{"compound": "Al2In2C", "space_group": "R-3m, No. 166", "system": "(0001) surface plane", "method": "r²SCAN", "specific surface energy [J m-2]": 0.46}
{"compound": "BaHfV2O8", "space_group": "C2/m", "system": "(001) surface", "method": "r²SCAN", "specific surface energy [J m-2]": 0.63}
{"compound": "AlBa2NaO4", "space_group": "Cmc2_1, No. 36", "system": "(100) surface plane", "method": "r²SCAN", "specific surface energy [J m-2]": 0.48}
{"compound": "Ge3Te2O12", "space_group": "P213", "system": "(110) surface", "method": "r²SCAN", "specific surface energy [J m-2]": 1.11}
{"compound": "CoFe3Zr2", "space_group": "R-3m, No. 166", "system": "(01-15) surface plane", "method": "r²SCAN", "specific surface energy [J m-2]": 2.35}
{"compound": "Rb4CrSe4", "space_group": "P42/nmc", "system": "(100) surface", "method": "r²SCAN+rVV10", "specific surface energy [J m-2]": 0.28}
{"compound": "SF8", "space_group": "C2/c, No. 15", "system": "(11-3) surface plane", "method": "r²SCAN", "specific surface energy [J m-2]": 0.02}
{"compound": "Ta29AsN50", "space_group": "Amm2", "system": "(031) surface", "method": "r²SCAN", "specific surface energy [J m-2]": 1.56}